DFT results

| formula | symmetry | theory | incompressibility [GPa] |
|---|---|---|---|
| InGaAl3Sb5 | Imm2 | PET-OMat-S (machine-learned potential) | 44 |